Calculated properties

Task: estimate the hybrid DFT (HSE06) result for substitutional Zn on an Al site near the amorphous Al₂O₃/amorphous InGa₃Zn₂O₈ interface (site in the amorphous InGa₃Zn₂O₈ film, 0.2 Å off interface 1, CN = 5 (O)) (remark: one site in one model; a metastable level; the glass itself may hold the carrier; this method missed its lab check).
Answer: (0/-1) charge transition level above the a-InGa₃Zn₂O₈ VBM 0.80 eV, trap level (0/-1) below E_C of a-InGa₃Zn₂O₈ 2.06 eV, (0/-1) charge transition level above the a-Al₂O₃ VBM 0.54 eV and trap level (0/-1) below E_C of a-Al₂O₃ 4.90 eV

Q: What does TASK give for substitutional In on an Hf site near the amorphous HfO₂/amorphous InGa₃Zn₂O₈ interface (site in the amorphous HfO₂ film, 1.4 Å off interface 2, CN = 6 (O)) (remark: one site in one model; a metastable level in HSE06; the glass itself may hold the carrier; the same calculation in HSE06 missed its lab check)?
A: The (0/-1) charge transition level above the a-InGa₃Zn₂O₈ VBM is 0.05 eV.